Compound & Symmetry & Functional & Remark & Result \\
\hline
Mg$_5$PtV$_{12}$O$_{36}$ & C2/m & r2SCAN & - & ρ$_{calc}$ 4.18 g/cm³; energy relative to competing phases 29 meV/atom; energy of cohesion 5.74 eV per atom \\
Ca2MoRe2O12 & C2/c & r2SCAN & with most of the surface rearranged & average surface energy of the equilibrium crystal shape 0.33 J/m2; surface area fraction of the dominant form on the equilibrium crystal shape 33 %; flatness of the Wulff construction 1.41; crystal elongation from the Wulff construction 1.03; sphericity of the equilibrium crystal shape 0.89; E$_{form}$ (5 nm NP) -2.307 eV per atom \\